- NH2 adsorbed on TiN(111), with a full layer of O in the places of the next N, and H on one O in three, coverage 1.08 per nm², intact: RPBE (remark: an idealized termination; at best metastable, as a reacted form is lower in r2SCAN+rVV10; a bond of the surface opens) shortest bond from adsorbate N to surface Ti 1.92 Å